When a Cr-for-Mn substitution (CrMn) in manganese ditelluride in No. 63 (substituted fraction x = 1/8) is calculated with optB88-vdW (remark: doubtful: it includes the strain energy of another functional's geometry), the substitution energy E_sub is 0.21 eV. We ran PET-OMat-S (machine-learned potential) on an Au-for-Mg substitution (AuMg) in ordered Mg₀.₂₅Zn₀.₇₅S₀.₂₅Se₀.₇₅ in No. 8 (substituted fraction x = 1/4) and found that its substitution energy E_sub is 3.17 eV. We ran MACE-MPA-0+D3(BJ) (machine-learned potential) on a Sn-for-In substitution (SnIn) (4-fold site) in indium(III) telluride in No. 1 (substituted fraction x = 1/14) and found that its substitution energy E_sub is 0.10 eV. We ran MACE-MPA-0+D3(BJ) (machine-learned potential) on a Hf-for-Ru substitution (HfRu) in RuAl₂ in No. 139 (substituted fraction x = 1/9) and found that its substitution energy E_sub is 2.44 eV.